IrO2 (P42/mnm), dissolved Mn, chemical potentials bounded by the elemental phases or spontaneous vacancy formation, competing compounds not considered | r²SCAN (remark: not checked against measurements) | activation energy for interstitial diffusion at equilibrium under Ir-rich conditions, referenced to the most stable site: 3.97 eV | activation energy for interstitial diffusion at equilibrium under O-rich conditions, referenced to the most stable site: 6.83 eV
Ta4N5 (I4/m), dissolved Rh, chemical potentials bounded by the elemental phases or spontaneous vacancy formation, competing compounds not considered | PBEsol on r2SCAN geometries (remark: not checked against measurements) | activation energy for interstitial diffusion at equilibrium under Ta-rich conditions, referenced to the most stable site: 6.48 eV | activation energy for interstitial diffusion at equilibrium under N-rich conditions, referenced to the most stable site: 5.48 eV
HfC (Fm-3m), dissolved Pt, chemical potentials bounded by the elemental phases or spontaneous vacancy formation, competing compounds not considered | PBEsol on r2SCAN geometries (remark: not checked against measurements) | activation energy for interstitial diffusion at equilibrium under Hf-rich conditions, referenced to the most stable site: 6.83 eV | activation energy for interstitial diffusion at equilibrium under C-rich conditions, referenced to the most stable site: 6.61 eV
Ta2N (P-31m), dissolved Pt, chemical potentials bounded by the elemental phases or spontaneous vacancy formation, competing compounds not considered | RPBE on r2SCAN geometries (remark: not checked against measurements) | activation energy for interstitial diffusion at equilibrium under Ta-rich conditions, referenced to the most stable site: 4.95 eV | activation energy for interstitial diffusion at equilibrium under N-rich conditions, referenced to the most stable site: 6.13 eV
Ti5Si3 (P63/mcm), dissolved Cr, rich limits set by the pure elements or spontaneous vacancies, ignoring other compounds | PBEsol on r2SCAN geometries (remark: not checked against measurements; this route is in doubt) | activation energy for interstitial diffusion at equilibrium under Ti-rich conditions, referenced to the most stable site: 2.03 eV | activation energy for interstitial diffusion at equilibrium under Si-rich conditions, referenced to the most stable site: 3.37 eV
NiSi2 (Fm-3m), dissolved Pd, rich limits set by the pure elements or spontaneous vacancies, ignoring other compounds | PBEsol on r2SCAN geometries (remark: not checked against measurements) | activation energy for interstitial diffusion at equilibrium under Ni-rich conditions, referenced to the most stable site: 4.45 eV | activation energy for interstitial diffusion at equilibrium under Si-rich conditions, referenced to the most stable site: 3.77 eV
ZrSi2 (Cmcm), dissolved Cd, chemical potentials bounded by the elemental phases or spontaneous vacancy formation, competing compounds not considered | RPBE on r2SCAN geometries (remark: not checked against measurements) | activation energy for interstitial diffusion at equilibrium under Zr-rich conditions, referenced to the most stable site: 4.82 eV | activation energy for interstitial diffusion at equilibrium under Si-rich conditions, referenced to the most stable site: 3.99 eV
V2N (P-31m), dissolved Mg, chemical potentials bounded by the elemental phases or spontaneous vacancy formation, competing compounds not considered | optB86b-vdW on r2SCAN geometries (remark: not checked against measurements) | activation energy for interstitial diffusion at equilibrium under V-rich conditions, referenced to the most stable site: 5.76 eV | activation energy for interstitial diffusion at equilibrium under N-rich conditions, referenced to the most stable site: 7.41 eV
MoP (P-6m2), dissolved Nb, chemical potentials bounded by the elemental phases or spontaneous vacancy formation, competing compounds not considered | RPBE on r2SCAN geometries (remark: not checked against measurements) | activation energy for interstitial diffusion at equilibrium under Mo-rich conditions, referenced to the most stable site: 8.23 eV | activation energy for interstitial diffusion at equilibrium under P-rich conditions, referenced to the most stable site: 9.49 eV
Zr (P63/mmc), dissolved Ir | optB86b-vdW on r2SCAN geometries (remark: the same calculation in r2SCAN missed its lab check; this route is in doubt) | Q_int (equilibrium, from the most stable site): 1.24 eV
Ni2Si (Pnma), dissolved Zn, chemical potentials bounded by the elemental phases or spontaneous vacancy formation, competing compounds not considered | RPBE on r2SCAN geometries (remark: not checked against measurements) | activation energy for interstitial diffusion at equilibrium under Ni-rich conditions, referenced to the most stable site: 5.00 eV | activation energy for interstitial diffusion at equilibrium under Si-rich conditions, referenced to the most stable site: 3.75 eV
W (Pm-3n), dissolved Rh | r²SCAN (remark: this method missed its lab check) | Q_int (equilibrium, from the most stable site): 7.27 eV